Computed values

- NbWRu6Si4 [I4/mmm], -1% uniaxial strain along [001]: PET-OMAD-S (machine-learned potential) lowest Γ-point phonon frequency excluding acoustic modes (imaginary reported as negative) 66.95 cm-1
- AuCuHgSiS4 [I-4]: PET-MAD-S 1.6 (machine-learned potential) lowest Γ-point phonon frequency excluding acoustic modes (imaginary reported as negative) -38.44 cm-1
- CrB-type YGe [Cmcm], +0.8% biaxial strain in the (001) plane: HSEsol lowest Γ-point phonon frequency excluding acoustic modes (imaginary reported as negative) 111.7 cm-1
- tetragonal MgCdGe$_2$As$_4$ [I$\bar{4}$], at 2 GPa: DFT (PBEsol) lowest Γ-point phonon frequency excluding acoustic modes (imaginary reported as negative) 44.04 cm-1
- LaMnAsO6 [P312]: hybrid DFT (HSE06) lowest Γ-point phonon frequency excluding acoustic modes (imaginary reported as negative) 120.2 cm-1
- CdI2-type silicon(IV) sulfide [P$\bar{3}$m1], -1.5% biaxial strain in the (0001) plane: MACE-MPA-0+D3(BJ) (machine-learned potential) lowest Γ-point phonon frequency excluding acoustic modes (imaginary reported as negative) 235.4 cm-1
- hexagonal intermetallic NiCu$_2$Sn$_2$ [P$\bar{6}$m2], +3.6% shear strain between [1-100] and [0001]: hybrid DFT (HSE06) lowest Γ-point phonon frequency excluding acoustic modes (imaginary reported as negative) 84.45 cm-1
- rhombohedral lanthanum gold oxide (LaAuO$_2$) [R$\bar{3}$m]: DFT (r2SCAN) lowest Γ-point phonon frequency excluding acoustic modes (imaginary reported as negative) 82.33 cm-1